At the r2SCAN ΔSCF level, an In atom (neighbours O at 2.04, 2.04, 2.14, 2.15 and 2.31 Å; nearest metal Ga at 2.84 Å; 2.7 Å from the defect) at interstitial H (charge +1; as a hydroxyl; nearest metals Ga at 2.4 Å, Ga at 2.6 Å, In at 2.7 Å, In at 2.8 Å and In at 2.8 Å) in InGaZnO4 in the amorphous phase (remark: not checked against measurements; a learned potential made the glass; without the cell's charged background, about 0.2 eV higher per unit of positive charge) shows a core-electron binding energy shift ΔCEBE of In 3d from the In mean in the defect-free film of 0.62 eV.